We ran HSE06 on Ga on Si's site next to interstitial K in α-quartz SiO2 [P3221] (in its lowest form at each charge) (remark: depends on the cell's size; not checked against measurements) and found that its change in formation energy at a hydrostatic volume change of -1.5% (charge 0) is 143 meV, its change in formation energy at a hydrostatic volume change of +1.5% (charge 0) is -131 meV, its change in formation energy at -2% biaxial strain in the (001) plane (charge 0) is 420 meV, its change in formation energy at +2% biaxial strain in the (001) plane (charge 0) is -348 meV, its change in formation energy at -1% strain under uniaxial stress along [100] in the most favourable orientation (charge 0) is 66 meV and its change in formation energy at +1% strain under uniaxial stress along [100] in the most favourable orientation (charge 0) is -126 meV.
We ran rev-vdW-DF2//r2SCAN+rVV10 on the reaction AsH2* + H* → AsH* + H2(g) (elimination from an adsorbed fragment; the group's H leaves with the other site's H) at two bonded surface atoms (Ge-AsH2 and Ge-H) on otherwise saturated H/Si(110) surface (slab area 1.25 nm² per cell) (remark: not checked against measurements) and found that its reaction energy (to the separated products, at the best site found) is 1.16 eV.